Simulation summary

vitreous SiO2, one He atom, at the transition state in the bottleneck of one simulation cell, within a ring of 9 Si and 9 O, centered 2.24 Å from the nearest atom of the unperturbed glass, shortest contact He···O 2.34 Å; r2SCAN+rVV10 (remark: a learned potential made the glass); harmonic wavenumber of the guest with the glass held still (highest mode) 450 cm-1; harmonic wavenumber of the guest with the glass held still (2nd highest mode) 210 cm-1
porous low-k organosilicate glass (SiCOH) with two methyl groups per three Si atoms (simulated as Si27C18O45H54), one Cl2 molecule, transition state with closest guest–host pair Cl···H at 2.64 Å, in one cell's bottleneck centred 3.03 Å from the nearest atom of the glass without the guest; r2SCAN+rVV10 (remark: the glass is a bond-switching model; for the intact gas, which may also react with the glass; a lower path may be missing); harmonic wavenumber of the guest with the glass held still (highest mode) 540 cm-1; harmonic wavenumber of the guest with the glass held still (2nd highest mode) 60 cm-1; harmonic wavenumber of the guest with the glass held still (3rd highest mode) 50 cm-1; harmonic wavenumber of the guest with the glass held still (4th highest mode) 40 cm-1; harmonic wavenumber of the guest with the glass held still (5th highest mode) 40 cm-1
amorphous SiOCN with 11% H (modelled as Si40O40N18C10H14), one NH3 molecule, at one cell's bottleneck, in a ring of 10 Si, 4 C and 6 O atoms, centred 1.13 Å from the nearest atom of the undisturbed glass, closest contact H to H 1.95 Å, at the transition state; r2SCAN+rVV10 (remark: the glass is a bond-switching model); harmonic wavenumber of the guest with the glass held still (7th highest mode) 530 cm-1; harmonic wavenumber of the guest with the glass held still (8th highest mode) 330 cm-1; harmonic wavenumber of the guest with the glass held still (9th highest mode) 290 cm-1; harmonic wavenumber of the guest with the glass held still (10th highest mode) 210 cm-1; harmonic wavenumber of the guest with the glass held still (11th highest mode) 170 cm-1